Computed values

Q: What does HSEsol give for the (11-20) rhombohedral TlBiSeTe surface (space group No. 160) (8.7 Å slab)?
A: The calculated energy band gap is 1.22 eV.

Task: estimate the PBEsol+D3 result for the (11-20) trigonal ordered HgS0.5Se0.5 surface (space group No. 156) (6.5 Å slab).
Answer: calculated energy band gap 1.46 eV

Task: estimate the HSE06@PBE result for the (001) monoclinic Al2Si2O7 surface (space group No. 15) (8.8 Å slab).
Answer: calculated energy band gap 6.58 eV

Task: estimate the hybrid DFT (HSE06) result for Ga3AlS6 (space group Cm).
Answer: calculated energy band gap 2.13 eV

Task: estimate the AM05 result for rhombohedral NaBiSSe (space group No. 160).
Answer: calculated energy band gap 1.32 eV

Experimentally, bulk MgF2 (P42/mnm) has an optical gap of 11.8 eV (single crystal, approximate one-photon absorption edge).
Task: estimate the HSE06@PBE result for the (001) rutile magnesium fluoride surface (space group No. 136) (4.5 Å slab).
Answer: calculated energy band gap 7.80 eV

Task: estimate the DFT (LDA) result for Hf2Pt5NiSi8 (space group Pm).
Answer: calculated energy band gap 0.00 eV

In experiments on NaInO2 (R-3m), the band gap is 3.9 eV (powder).
Q: What does HSE03 give for rhombohedral sodium indate (space group No. 166)?
A: The calculated energy band gap is 3.30 eV.

Task: estimate the HSEsol result for a two-dimensional structure of ordered W0.5Mo0.5S2.
Answer: calculated energy band gap 2.28 eV

Task: estimate the hybrid DFT (HSE06) result for the (100) alpha-magnesium hydride surface (space group No. 136) (20.1 Å slab).
Answer: calculated energy band gap 4.33 eV

Task: estimate the DFT (r2SCAN) result for the (010) orthorhombic TiMo surface (space group No. 65) (16.4 Å slab).
Answer: calculated energy band gap 0.00 eV

In the lab, bulk GeO2 (rutile, P42/mnm) shows a band gap of 4.68 eV.
Q: What does HSE06@PBE give for the (110) rutile germania surface (space group No. 136) (6.3 Å slab)?
A: The calculated energy band gap is 3.45 eV.